Calculated properties

At the PET-OMat-S+D3(BJ) (machine-learned potential) level, an atomically thin sheet of rhombohedral In2SeS (R3m, rhombohedral) (4-layer) shows a cleavage energy of 0.31 J/m2. At the revPBE level, a sheet of W2SSe3 (P2/m) (1 layer) (remark: doubtful) shows an EA of 3.48 eV.